First-principles data

crystal, symmetry, theory, result
MnFe2I6Br2, P-3, r²SCAN+U+rVV10, n-type DOS effective mass 13 m_e; Nc at 300 K 1.2e+21 per cm³; energy of the next same-spin conduction band above the lowest conduction band 0.05 eV; mh* 1.5 m_e; hole DOS mass mdh 2.5 m_e; NV (300 K) 1e+20 per cm³
C7H9NO2S, P1, r²SCAN+rVV10, n-type DOS effective mass 5.5 m_e; Nc at 300 K 3.2e+20 per cm³; ΔE to next CB 0.06 eV; mh* 6.4 m_e; hole DOS mass mdh 8.7 m_e; NV (300 K) 6.4e+20 per cm³
K3Yb(BO3)2, Pnnm, r²SCAN, n-type DOS effective mass 10 m_e; Nc at 300 K 7.9e+20 per cm³; energy of the next same-spin conduction band above the lowest conduction band 0.00 eV; separation between Ec↑ and Ec↓ 3.08 eV; mh* 5.0 m_e; hole DOS mass mdh 5.9 m_e
Mn4P6N12S, I-43m, r²SCAN, n-type DOS effective mass 4.7 m_e; Nc at 300 K 2.6e+20 per cm³; energy of the next same-spin conduction band above the lowest conduction band 0.07 eV; mh* 2.5 m_e; hole DOS mass mdh 3.8 m_e; NV (300 K) 1.9e+20 per cm³
C4H2N3O4Rb, P2_1/c, r²SCAN+rVV10, n-type DOS effective mass 3.7 m_e; Nc at 300 K 1.8e+20 per cm³; ΔE to next CB 0.00 eV; mh* 13 m_e; hole DOS mass mdh 18 m_e; NV (300 K) 1.9e+21 per cm³
C5H7N3, P2_12_12_1, r²SCAN+rVV10, n-type DOS effective mass 7.8 m_e; Nc at 300 K 5.5e+20 per cm³; ΔE to next CB 0.00 eV; mh* 5.6 m_e; hole DOS mass mdh 5.9 m_e; NV (300 K) 3.6e+20 per cm³
HoY4N5, I4/mmm, r²SCAN, n-type DOS effective mass 0.62 m_e; Nc at 300 K 1.2e+19 per cm³; ΔE to next CB 0.24 eV; mh* 0.51 m_e; hole DOS mass mdh 1.3 m_e; NV (300 K) 3.5e+19 per cm³
CsNiTiOF5, Imma, r²SCAN+U, n-type DOS effective mass 6.8 m_e; Nc at 300 K 4.5e+20 per cm³; energy of the next same-spin conduction band above the lowest conduction band 0.00 eV; mh* 5.2 m_e; hole DOS mass mdh 8.7 m_e; NV (300 K) 6.4e+20 per cm³
C16H12CuN8, C2/c, r²SCAN+rVV10, n-type DOS effective mass 14 m_e; Nc at 300 K 1.3e+21 per cm³; energy of the next same-spin conduction band above the lowest conduction band 0.00 eV; separation between Ec↑ and Ec↓ 1.69 eV; mh* 19 m_e; hole DOS mass mdh 6.4 m_e
C12H10O2S2, P2_1/c, r²SCAN+rVV10, n-type DOS effective mass 5.3 m_e; Nc at 300 K 3e+20 per cm³; ΔE to next CB 0.00 eV; mh* 6.9 m_e; hole DOS mass mdh 6.3 m_e; NV (300 K) 4e+20 per cm³
RaSe2, C2/c, r²SCAN+rVV10, n-type DOS effective mass 2.4 m_e; Nc at 300 K 9.2e+19 per cm³; ΔE to next CB 0.00 eV; mh* 1.8 m_e; hole DOS mass mdh 4.4 m_e; NV (300 K) 2.3e+20 per cm³
C9H7I2Mo, P-1, r²SCAN+rVV10, n-type DOS effective mass 2.3 m_e; Nc at 300 K 8.6e+19 per cm³; ΔE to next CB 0.09 eV; mh* 5.8 m_e; hole DOS mass mdh 6.6 m_e; NV (300 K) 4.3e+20 per cm³